{"formula": "Ga4GeBi2Se", "sg": "I-42m, no. 121", "xc": "r²SCAN", "mass density [g/cm^3]": 6.331, "average distance from each atom to its closest neighbor [angstrom]": 2.552, "length of lattice vector a [angstrom]": 6.050, "c lattice constant [angstrom]": 12.16, "average nearest-neighbor distance at the 4-coordinate Bi site [angstrom]": 2.700}
{"formula": "ordered Sn0.25Si0.75", "sg": "P-6m2, no. 187", "xc": "r²SCAN", "mass density [g/cm^3]": 3.588, "average distance from each atom to its closest neighbor [angstrom]": 2.422, "length of lattice vector a [angstrom]": 4.027, "c lattice constant [angstrom]": 13.38, "average nearest-neighbor distance at the 4-coordinate Sn site [angstrom]": 2.549}
{"formula": "Cu2CdIn2Se3S2", "sg": "Cm, no. 8", "xc": "r²SCAN", "mass density [g/cm^3]": 5.342, "average distance from each atom to its closest neighbor [angstrom]": 2.407, "length of lattice vector a [angstrom]": 21.25, "lattice constant b [angstrom]": 4.077, "c lattice constant [angstrom]": 5.733, "conventional unit-cell parameter β [degrees]": 105.4}
{"formula": "TaAgCo2", "sg": "P4/mmm, no. 123", "xc": "r²SCAN", "mass density [g/cm^3]": 12.28, "average distance from each atom to its closest neighbor [angstrom]": 2.577, "length of lattice vector a [angstrom]": 3.059, "c lattice constant [angstrom]": 5.877, "average nearest-neighbor distance at the 12-coordinate Co site [angstrom]": 2.731}